DFT results

Within HSE06 hybrid DFT, Al2S2Se (Cc) (on the lattice of Ga2S2Se) is found to have a computed band gap of 3.90 eV. NbGaO₄ (I4̄) (+2% axial strain along [110] at fixed cross-section) was studied in DD-RSH-CAM, where its computed band gap equals 9.38 eV.